With r2SCAN with spin–orbit coupling, we obtain for KInTi2O6 (C2/c, #15) a valence-band spin-splitting energy of 0.00 meV, a spin-splitting coefficient α_VB of 0.00 eV Å, a spin splitting of the conduction band of 0.00 meV and a CB spin-splitting coefficient α of 0.00 eV Å.
With r2SCAN+rVV10, we obtain for Bi5Sb3 (Cm) a bismuth 6s occupation number per atom of 1.9, an occupied Bi 6s band centre relative to E_F of -11.02 eV, a bismuth 6p occupation number per atom of 3.0, an occupied Bi 6p band centre relative to E_F of -2.96 eV, an antimony 5s occupation number per atom of 1.8 and an occupied Sb 5s band centre relative to E_F of -9.12 eV.